Calculated properties

corundum (Al2O3), germanium replacing aluminum next to silicon replacing aluminum (Ge_Al–Si_Al), minimum-energy configuration at every charge state
functional: r2SCAN
remark: not checked against measurements
lowest principal elastic dipole moment at charge -2 and EF = Ev (positive sign: defect expands the lattice): 22.2 eV
intermediate principal double-force moment of the defect (elastic dipole, positive = expansive), charge -2, Fermi level at the top of the valence band: 46.7 eV
most positive principal value of the elastic dipole tensor for charge state -2, Fermi level pinned at the VBM (positive for an expansive defect): 46.7 eV